Calculated properties

Crystal	Space group	Case	Functional	Remark	Result
wurtzite InN	P63mc	Mg on In's site, charge -1	hybrid DFT (HSE06)	-	minimum principal value of the onsite force-constant tensor Φ_ii of the magnesium atom 9.5 eV/Å²; on-site IFC of Mg (intermediate axis) 10.1 eV/Å²; on-site spring constant k_max of magnesium in the direction of greatest stiffness 10.1 eV/Å²
zinc-blende BP	F-43m	interstitial Mg, charge +2	DFT (PBEsol)	from a small supercell, whose images affect the defect strongly	Mg self-force constant (same in all directions) 20.9 eV/Å²
C	Fd-3m	interstitial Mg, neutral	hybrid DFT (HSE06)	from a small supercell, whose images affect the defect strongly	minimum principal value of the onsite force-constant tensor Φ_ii of the magnesium atom 33.6 eV/Å²; on-site IFC of Mg (intermediate axis) 42.7 eV/Å²; on-site spring constant k_max of magnesium in the direction of greatest stiffness 84.0 eV/Å²
beta-Si3N4	P63/m	Mg on Si's site, charge -2	hybrid DFT (HSE06)	its small supercell probably lowers the symmetry	minimum principal value of the onsite force-constant tensor Φ_ii of the magnesium atom 15.6 eV/Å²; on-site IFC of Mg (intermediate axis) 18.1 eV/Å²; on-site spring constant k_max of magnesium in the direction of greatest stiffness 21.2 eV/Å²
corundum (aluminum(III) oxide)	-	interstitial Mg atom, in the q = +2 charge state	hybrid DFT (HSE06)	-	minimum principal value of the onsite force-constant tensor Φ_ii of the magnesium atom 19.3 eV/Å²; on-site IFC of Mg (intermediate axis) 19.3 eV/Å²; on-site spring constant k_max of magnesium in the direction of greatest stiffness 36.5 eV/Å²
MgO (magnesium monoxide)	-	-	hybrid DFT (HSE06)	-	Mg self-force constant (same in all directions) 12.3 eV/Å²
wurtzite BeO	P63mc	Mg on Be's site, neutral	hybrid DFT (HSE06)	-	minimum principal value of the onsite force-constant tensor Φ_ii of the magnesium atom 20.0 eV/Å²; on-site IFC of Mg (intermediate axis) 23.6 eV/Å²; on-site spring constant k_max of magnesium in the direction of greatest stiffness 23.6 eV/Å²
ZnInGaO4 (IGZO)	#160	Mg on the In site, ordered host, defect in charge state +1	DFT (r2SCAN)	-	minimum principal value of the onsite force-constant tensor Φ_ii of the magnesium atom 5.2 eV/Å²; on-site IFC of Mg (intermediate axis) 13.2 eV/Å²; on-site spring constant k_max of magnesium in the direction of greatest stiffness 13.6 eV/Å²
Si (elemental silicon)	-	interstitial Mg atom, in the q = +2 charge state	DFT (r2SCAN)	-	Mg self-force constant (same in all directions) 8.7 eV/Å²
4H-carborundum	#186	Mg on the C site, Mg_C(k) center in the 4H lattice, relaxed off-site configuration, q = +2, spin state 2S = 2	DFT (PBEsol)	its small supercell probably lowers the symmetry; from a small supercell, whose images affect the defect strongly	minimum principal value of the onsite force-constant tensor Φ_ii of the magnesium atom 5.8 eV/Å²; on-site IFC of Mg (intermediate axis) 6.0 eV/Å²; on-site spring constant k_max of magnesium in the direction of greatest stiffness 17.7 eV/Å²
AlN (aluminium nitride)	-	Mg on the Al site, in the q = -1 charge state	DFT (PBEsol)	-	minimum principal value of the onsite force-constant tensor Φ_ii of the magnesium atom 12.5 eV/Å²; on-site IFC of Mg (intermediate axis) 14.9 eV/Å²; on-site spring constant k_max of magnesium in the direction of greatest stiffness 14.9 eV/Å²